Formula	Case	Functional	Remark	Result
Pca2_1 Hf0.5Zr0.5O2 (111) slab in vacuum (6 cation layers)	polar axis c, Hf and Zr in alternate planes, with 1 × (OH⁻ added on the positive face and H⁺ added on the negative face), doped with 1 Sr for Hf and 1 O vacancy per 45 Å² cell, dopants in the outermost cation layer at the polarization's positive face	r2SCAN+rVV10	not checked against measurements; includes a lasting rearrangement of the host	dopant solution energy (rocksalt SrO consumed, monoclinic HfO2 formed) -1.768 eV per Sr
slab model of the monoclinic ZrO2 (001) surface (P21/c, free-standing, 6 cation layers)	2×1, no adsorbates, 1 Sr_Zr + 1 V_O / 54 Å², dopants in the outermost cation layer	r2SCAN on r2SCAN+rVV10 geometries	not checked against measurements	dopant solution energy (rocksalt SrO consumed, monoclinic ZrO2 formed) -1.002 eV per Sr; change in vacuum-level discontinuity on dopant incorporation (surface near the dopants minus remote surface) -1.79 eV